First-principles data

At the PET-OMAD-S (machine-learned potential) level, a neutral Nb-on-Al antisite in L21 NbRu2Al (32-atom cell, from the pure elements) shows a formation energy of 1.8 eV.